With HSE06@PBE, we obtain for the (110) surface of SnSiO4 (space group I41/amd) (9.3 Å film) an IP of 9.25 eV.

With DFT (PBEsol), we obtain for ordered Cd$_{0.5}$Zn$_{0.5}$F$_2$ (space group Cmmm, No. 65) a lattice parameter a of 6.954 angstrom, a cell length b of 7.005 angstrom, a unit cell dimension c of 3.301 angstrom, a calculated density of 5.242 g/cm^3, a nearest-neighbor distance averaged over all atoms of 2.062 angstrom and a smallest interatomic separation of 1.993 angstrom.

With DFT (PBE), we obtain for the (11-20) surface of CdZnAsI (space group R3m) (4.4 Å film) (remark: doubtful: it includes the strain energy of another functional's geometry) an E$_{surf}$ of 0.10 J m⁻².

Calculations on the (11$\bar{2}$0) surface of NbS (space group P$\bar{6}$m2, No. 187) (9.8 Å thick film) with WC yield a work function φ of 4.16 eV.

With DFT (PBE), we obtain for the (110) surface of Al$_2$TaTi (space group Pmmm, No. 47) (4.6 Å thick film) (remark: doubtful: it includes the strain energy of another functional's geometry) an E$_{surf}$ of 1.84 J m⁻².

With HSE06@PBE, we obtain for a sheet of GeSb2Te4 a calculated largest eigenvalue gap in the neighborhood of the Fermi level of 0.640 eV and a calculated HOMO-LUMO energy gap ΔE$_{HL}$ of 0.640 eV.

Calculations on the (100) surface of Al$_4$CuRu (space group I422, No. 97) (11.9 Å thick film) with DFT (PBEsol) yield an electronic density of states near the Fermi level (within about 0.2 eV) of 0.517 states/eV per atom.

With r2SCAN meta-GGA, we obtain for N incorporated on the C sublattice (N$_\text{C}$) (site 1 of 2) in Al$_2$C$_3$Zr$_5$ (space group C2/m, No. 12) (1-in-9 replacement) a substitution energy of -1.95 eV.

Calculations on ordered YScAl$_{0.5}$In$_{0.5}$N$_3$ (space group Cm, No. 8) with r2SCAN meta-GGA yield a calculated density of 5.561 g/cm^3, a nearest-neighbor distance averaged over all atoms of 2.228 angstrom, a lattice parameter a of 16.91 angstrom, a cell length b of 3.253 angstrom, a unit cell dimension c of 5.679 angstrom and a β (conventional cell) of 109.4 degrees.

Calculations on the (010) surface of Al$_4$TaTi (space group Amm2, No. 38) (5.8 Å thick film) with r2SCAN meta-GGA yield an electronic density of states near the Fermi level (within about 0.2 eV) of 0.531 states/eV per atom.

With PET-MAD-S 1.6 (machine-learned potential), we obtain for a neutral vacancy on the N sublattice (V$_\text{N}$) in CN$_2$NbW$_2$ (space group P$\bar{6}$m2, No. 187) (24-atom cell, μ$_i$ = μ$_i$(pure element)) an E$_{form}$ of 2.11 eV.

With PBE+D3(BJ), we obtain for a neutral vacancy on the Se sublattice (V$_\text{Se}$) (site 2 of 3) in Sb$_2$SeTe$_2$ (space group P1, No. 1) (30 atoms per supercell) a mean outward displacement of first-shell atoms from the defect site of -0.121 angstrom and a maximum displacement of a host atom from its unrelaxed position of 0.258 angstrom.

With DFT (PBE), we obtain for KPd$_3$RbTe$_4$ (space group Fdd2, No. 43) a calculated density of 5.446 g/cm^3, a nearest-neighbor distance averaged over all atoms of 2.921 angstrom, a lattice parameter a of 6.884 angstrom, a cell length b of 11.90 angstrom, a unit cell dimension c of 28.42 angstrom and an average distance between Rb and its 15 nearest neighbours of 3.963 angstrom.

Calculations on the (10$\bar{1}$0) surface of CrSb$_2$Ti (space group P$\bar{3}$m1, No. 164) (14.0 Å thick film) with DFT (PBEsol) yield a work function φ of 4.77 eV.

Calculations on S$_4$SnZr (space group P2/m, No. 10) with PBE+D3(BJ) yield an average volume per atom of 22.3 A^3/atom.

Calculations on a nanosheet of Br$_2$Pb (space group Cmce, No. 64) (4-layer-thick film) with HSE06 hybrid DFT yield a calculated energy gap of 3.43 eV. In experiments on bulk Br2Pb (Pnma), the band gap is 4.23 eV (from exciton spectrum).